orthorhombic AgCNS (No. 58), Pb at the Ag position (Pb_Ag), substitution level 1/8; r2SCAN; total spin magnetic moment of the cell: 1 μ_B; largest atomic spin magnetic moment: 0.148 μ_B
K2MoO2S2 (No. 15), Sb at the S position (Sb_S), substitution level 1/8; SOGGA (remark: doubtful: the moment doesn't fit the electron count, so bands are partly filled on this k-mesh); total spin magnetic moment of the cell: 0.500 μ_B; largest atomic spin magnetic moment: 0.103 μ_B
Sn4PtS8Se2 (No. 156), Sb at the Sn position (Sb_Sn) (site 2 of 4), Sb doping level: 8.33%; rVV10 (remark: doubtful); total spin magnetic moment of the cell: 0.108 μ_B; largest atomic spin magnetic moment: 0.016 μ_B
ordered In0.375Ga0.625P0.625As0.375 (No. 25), neutral P vacancy defect (Vac_P) (site 1 of 5), 32 atoms/cell; r2SCAN (remark: doubtful); total spin magnetic moment of the cell: 0.482 μ_B; largest atomic spin magnetic moment: 0.052 μ_B
Na2LaO6I (No. 148), Ba at the La position (Ba_La), substitution level 1/7; PBEsol; total spin magnetic moment of the cell: 0.999 μ_B; largest atomic spin magnetic moment: 0.037 μ_B
K2NaGaI4 (P2/m), neutral I vacancy (next to 2 Ga, 3 K and 1 Na), 32-atom cell; LDA; total spin magnetic moment of the cell: 1 μ_B; largest atomic spin magnetic moment: 0.358 μ_B
LiNbO2 (P63/mmc), Ir substituting for Li, 25% Ir; r2SCAN (remark: doubtful: the moment doesn't fit the electron count, so bands are partly filled on this k-mesh); total spin magnetic moment of the cell: 1.747 μ_B; largest atomic spin magnetic moment: 1.665 μ_B
zinc-blende BeSe (F-43m), Ge substituting for Se, 1 in 27; BEEF-vdW; total spin magnetic moment of the cell: 1.999 μ_B; largest atomic spin magnetic moment: 0.526 μ_B
Fe-Co compound Fe5Co (No. 164), Zn at the Fe position (Zn_Fe) (site 2 of 5), Zn doping level: 10%; PBEsol+SOC; total spin magnetic moment of the cell: 25.69 μ_B; largest atomic spin magnetic moment: 2.533 μ_B; maximum absolute m_orb over all atomic sites: 0.089 μ_B
cesium potassium rhodium oxide (CsK2RhO2) (No. 139), neutral K on the Cs site (K_Cs), 30 atoms/cell; r2SCAN+D3(BJ)-ATM; total spin magnetic moment of the cell: 10 μ_B; largest atomic spin magnetic moment: 1.182 μ_B
calcium fluoride (CaF2) (No. 189), neutral interstitial H atom (H_i), 27 atoms/cell; PBEsol; total spin magnetic moment of the cell: 1 μ_B; largest atomic spin magnetic moment: 0.392 μ_B
lithium lanthanum iron oxide (LiLa2FeO6) (No. 148), Be at the Fe position (Be_Fe), substitution level 1/4; r2SCAN (remark: not the ground state; doubtful); total spin magnetic moment of the cell: 6 μ_B
CrPS3Te, Co at the Cr position (Co_Cr) in a sheet, substitution level 1/6; r2SCAN; total spin magnetic moment of the cell: 15 μ_B; largest atomic spin magnetic moment: 2.990 μ_B
MgZn7S7Te (P1), neutral Zn vacancy (site 6 of 7), 32-atom cell; MS0 (remark: doubtful: the moment doesn't fit the electron count, so bands are partly filled on this k-mesh); total spin magnetic moment of the cell: 1.106 μ_B; largest atomic spin magnetic moment: 0.301 μ_B
ordered Sn0.75Ge0.25S0.75Se1.25 (No. 156), neutral Se vacancy defect (Vac_Se) (site 3 of 5), 48 atoms/cell; TM (remark: doubtful); total spin magnetic moment of the cell: 0.128 μ_B; largest atomic spin magnetic moment: 0.022 μ_B
thortveitite (Sc2Si2O7) (No. 12), Pd at the Sc position (Pd_Sc), Pd doping level: 16.7%; r2SCAN; total spin magnetic moment of the cell: 1 μ_B; largest atomic spin magnetic moment: 0.647 μ_B
Cs2Sr2PAs (P4mm), Si substituting for As, 25% Si; r2SCAN; total spin magnetic moment of the cell: 1 μ_B
calcium magnesium oxide (Ca2MgO3) (No. 164), P at the O position (P_O) (next to 3 Ca and 3 Mg), substitution level 1/12; TASK; total spin magnetic moment of the cell: 1 μ_B; largest atomic spin magnetic moment: 0.338 μ_B
BaZnP2O7 (P-1), Lu substituting for Ba, 1 in 4; BEEF-vdW; total spin magnetic moment of the cell: 1 μ_B; largest atomic spin magnetic moment: 0.184 μ_B
SrCuTeF (P4/nmm), Y substituting for Sr, 25% Y; PBEsol (remark: doubtful: the moment doesn't fit the electron count, so bands are partly filled on this k-mesh); total spin magnetic moment of the cell: 0.875 μ_B; largest atomic spin magnetic moment: 0.167 μ_B
moissanite-6H (SiC), Mn at the Si position (Mn_Si) (site 3 of 3), substitution level 1/24; r2SCAN; total spin magnetic moment of the cell: 3 μ_B; largest atomic spin magnetic moment: 2.857 μ_B
Ti-Au-In compound Ti3Au2In (No. 123), neutral In self-interstitial (In_i), 24 atoms/cell; r2SCAN (remark: doubtful); total spin magnetic moment of the cell: 12.19 μ_B
ZrS3 (P21/m), La substituting for Zr, 1 in 8; rVV10; total spin magnetic moment of the cell: 1 μ_B; largest atomic spin magnetic moment: 0.078 μ_B
barium vanadium oxide (Ba2V3O9) (No. 4), Br at the vanadium position (Br_V) (site 2 of 3), substitution level 1/6; r2SCAN-L; total spin magnetic moment of the cell: 2 μ_B; largest atomic spin magnetic moment: 0.965 μ_B